Calculated properties

formula; case; method; remark; result
InGaZnO4 (amorphous, low density, 5.53 g/cm³); "O atom (bonded to 3 Ga; 3.94 Å from the defect) at interstitial H (charge -1; as H on metal; nearest metals Zn at 1.8 Å, In at 1.9 Å, Ga at 2.6 Å, Zn at 2.7 Å and Ga at 3.4 Å)"; HSE06 on r2SCAN geometries; "such values missed their lab check; a learned potential made the glass; usually not the lowest form at this charge"; oxygen-17 quadrupolar coupling C_Q 5.09 MHz
amorphous In-Ga-Zn oxide (In:Ga:Zn = 2:1:1); "O atom (bonded to 2 In and 1 Zn; 3.71 Å from the defect) at an O vacancy holding one H (charge -1; as H on metal; the missing O was bonded to 3 In and 1 Zn; nearest metals Zn at 1.8 Å, In at 2.2 Å, In at 2.7 Å, In at 2.8 Å and In at 3.4 Å)"; r2SCAN; "such values missed their lab check; a learned potential made the glass; it may ionize in a larger cell; metals trap two of the electrons, and in HSE06 such forms are almost never as stable as charge +1"; "oxygen-17 quadrupolar coupling C_Q -2.08 MHz; EFG asymmetry parameter η 0.20"
a-InGaZnO (In:Ga:Zn = 1:1:4); "O atom (bonded to 2 In and 2 Zn; 2.75 Å from the defect) at an O vacancy (charge +2; the missing O was bonded to 1 In and 3 Zn; nearest metals Zn at 2.0 Å, Zn at 2.3 Å, In at 2.4 Å, Zn at 2.6 Å and Zn at 3.3 Å)"; LAK on r2SCAN geometries; "such values missed their lab check; a learned potential made the glass; the sign means little, as η is near 1"; oxygen-17 quadrupolar coupling C_Q 2.38 MHz
amorphous In-Ga-Zn oxide (In:Ga:Zn = 2:1:3); O atom (bonded to 2 In, 1 Ga and 1 Zn at 1.97 to 2.28 Å), defect-free, quenched sample 1; LAK on r2SCAN geometries; "such values missed their lab check; a learned potential made the glass"; oxygen-17 quadrupolar coupling C_Q -2.51 MHz
a-InGaZnO (In:Ga:Zn = 3:1:2); "O atom (bonded to 2 In, 1 Ga and 1 Zn; 3.26 Å from the defect) at interstitial H (charge -1; as H on metal; nearest metals In at 1.8 Å, In at 2.0 Å, In at 2.8 Å, In at 3.0 Å and In at 3.4 Å)"; HSE06 on r2SCAN geometries; "such values missed their lab check; a learned potential made the glass; usually not the lowest form at this charge; includes a lasting rearrangement of the glass"; oxygen-17 quadrupolar coupling C_Q 2.41 MHz
amorphous In-Zn oxide (In:Zn = 1:1); O atom (bonded to 2 In and 2 Zn at 2.02 to 2.17 Å), defect-free, quenched sample 1; HSE06 on r2SCAN geometries; "such values missed their lab check; a learned potential made the glass"; oxygen-17 quadrupolar coupling C_Q -2.76 MHz
amorphous Ga-Zn oxide (Ga:Zn = 1:5); "O atom (bonded to 1 Ga and 3 Zn; 2.97 Å from the defect) at an O vacancy (charge 0; the missing O was bonded to 4 Zn; nearest metals Zn at 1.5 Å, Zn at 1.7 Å, Zn at 2.0 Å, Zn at 2.1 Å and Zn at 2.8 Å)"; LAK on r2SCAN geometries; "such values missed their lab check; a learned potential made the glass; the sign means little, as η is near 1"; oxygen-17 quadrupolar coupling C_Q -2.87 MHz
amorphous In-Ga-Zn oxide (In:Ga:Zn = 2:2:1); O atom (bonded to 2 In, 1 Ga and 1 Zn at 2.03 to 2.13 Å), defect-free, quenched sample 6; LAK on r2SCAN geometries; "such values missed their lab check; a learned potential made the glass; the sign means little, as η is near 1"; oxygen-17 quadrupolar coupling C_Q -2.35 MHz
indium gallium oxide (amorphous, 1 In per 1 Ga); "O atom (bonded to 1 In and 2 Ga; 3.88 Å from the defect) at interstitial H (charge -1; as H on metal; nearest metals Ga at 1.7 Å, In at 2.0 Å, Ga at 2.7 Å, In at 3.3 Å and In at 3.3 Å)"; LAK on r2SCAN geometries; "such values missed their lab check; a learned potential made the glass; usually not the lowest form at this charge"; oxygen-17 quadrupolar coupling C_Q 5.53 MHz
amorphous In-Ga-Zn oxide (In:Ga:Zn = 1:4:1); "O atom (bonded to 2 Ga and 2 Zn; 3.61 Å from the defect) at interstitial H (charge -1; as a hydroxyl; nearest metals Ga at 2.4 Å, Ga at 2.4 Å, Ga at 2.5 Å, In at 2.7 Å and In at 2.9 Å)"; HSE06 on r2SCAN geometries; "such values missed their lab check; a learned potential made the glass; metals trap two of the electrons, and in HSE06 such forms are almost never as stable as charge +1; includes a lasting rearrangement of the glass"; oxygen-17 quadrupolar coupling C_Q 2.80 MHz
a-Ga2O3; O atom (bonded to 3 Ga at 1.82 to 1.87 Å), defect-free, quenched sample 1; LAK on r2SCAN geometries; "such values missed their lab check; a learned potential made the glass"; oxygen-17 quadrupolar coupling C_Q 4.58 MHz
a-InGaZnO (In:Ga:Zn = 1:3:2); "O atom (bonded to 2 Ga and 1 Zn; 3.36 Å from the defect) at interstitial H (charge +1; as a hydroxyl; nearest metals Zn at 2.2 Å, Zn at 2.4 Å, Ga at 2.4 Å, Zn at 2.5 Å and Zn at 2.5 Å)"; r2SCAN; "such values missed their lab check; a learned potential made the glass"; "oxygen-17 quadrupolar coupling C_Q 4.47 MHz; EFG asymmetry parameter η 0.67"